{"compound": "tetragonal Nd2NiO4", "space_group": "I4/mmm", "system": "(110)-plane biaxial strain: +2%, cell clamped out of plane", "method": "GGA-PBEsol", "net spin moment [Bohr magnetons per atom]": 0.80}